Calculated properties

As2Se3 in non-crystalline form, reaction As-Se + NH3 → As-NH2 + H-Se of one molecule with one As-Se bond, attack at As 3-fold coordinated by Se, leaving Se 2-fold coordinated by As with a 91° bond angle, one 2.43 Å bond chosen for low TS and product energies by transition-state theory on r²SCAN+rVV10 (remark: not checked against measurements; a learned potential made the glass; no tunnelling or back reaction) => log10 of the pre-exponential factor in s⁻¹ at 25 °C, including the zero-point contribution 14.8, decadic logarithm of the rate coefficient in s⁻¹ for a molecule in the site neighbouring the bond at 400 °C 5.6, log₁₀ k_eff (effective rate per bond in s⁻¹, equilibrium with 1 bar gas, 400 °C) -0.3, log10 of the pre-exponential factor in s⁻¹ at 400 °C, including the zero-point contribution 13.3, decadic logarithm of the rate coefficient in s⁻¹ for a molecule in the site neighbouring the bond at 900 °C 8.5, log₁₀ k_eff (effective rate per bond in s⁻¹, equilibrium with 1 bar gas, 900 °C) 2.1
Ti(CH3)Cl3* + H* → TiCl3* + CH4* on Al-terminated Al3Ti(110) by optB88-vdW//rev-vdW-DF2 (remark: the same calculation in rev-vdW-DF2 missed its lab check; the barrier may be far too high, as the path may not begin at the reactant's lowest pose) => transition-state energy relative to the separately adsorbed reactants 0.95 eV
solution-phase equilibrium H2PO4⁻ + [Ce(H2PO4)(H2O)7]²⁺ ⇌ [Ce(H2PO4)2(H2O)6]⁺ + H2O (solvent: water), ligand, in any protonation state: phosphate by ωB97M-V/SMD//B3LYP-D4 with no outer waters (remark: this method missed its lab check; the method's mean absolute error on like measurements is 9.3 log units) => log K for binding at 25 °C 8.7, standard reaction Gibbs energy at 25 °C -49.6 kJ mol⁻¹
w-AlN:Y with Y at 33.3% of cation sites, (0001) film with ε_xx = ε_yy = +1% in the film plane, one Al32Y16N48 SQS supercell, all dipoles reversed together via the layered hexagonal structure by HSE06 on r²SCAN+rVV10 geometries => calculated bandgap energy (at the transition state) 2.6 eV